{"formula": "Si5C3Ge2", "sg": "Cm", "case": "uniaxial [001] strain of +2.4%", "xc": "GGA-PBEsol", "longest distance from C to its first shell of neighbours [Å]": 1.935, "mean transverse strain [%]": -0.775}
{"formula": "MoZr2HfC2N2", "sg": "Cm", "case": "(001) in-plane biaxial strain of +1.5%", "xc": "r²SCAN", "longest distance from C to its first shell of neighbours [Å]": 2.492, "strain normal to the (001) plane [%]": -1.133}
{"formula": "Ti3Ta4C7", "sg": "Cm", "case": "(001) in-plane biaxial strain of -2%", "xc": "GGA-PBEsol", "longest distance from C to its first shell of neighbours [Å]": 2.222, "strain normal to the (001) plane [%]": 1.227}